Computed values

SOGGA11 run on Mo2S3 (molybdenum sesquisulfide) (space group P21/m, no. 11) finished: formation energy = -0.69 eV per atom; vs experiment: formation enthalpy -410.2 kJ/mol (298 K)
SOGGA run on GeTe2Y3 (space group Immm, no. 71), V_Y (q = 0) (site 1 of 2), periodic cell with 30 atoms finished: density of states within about 0.4 eV of the Fermi level = 0.244 states/eV per atom
DFT (PBEsol) run on PrCu2Ge2 (space group I4/mmm), (100) surface, 4.1 Å film finished: computed band gap = 0.00 eV
TM run on Pd3Ta2 (space group I4/mmm, no. 139) finished: density of states within about 0.2 eV of the Fermi level = 0.671 states/eV per atom
HSE06 hybrid DFT run on In2LaPd8 (space group P-1, no. 2) finished: density of states within about 0.4 eV of the Fermi level = 0.317 states/eV per atom
BEEF-vdW run on PRhS (space group P213, no. 198) finished: computed band gap = 1.40 eV
rev-vdW-DF2 run on S2Se3TeZr3 (space group P1, no. 1) finished: volume = 25.3 Å³ per atom
sX-LDA run on Al2Mg2S3Te2 (space group P-3m1, no. 164) finished: computed band gap = 2.62 eV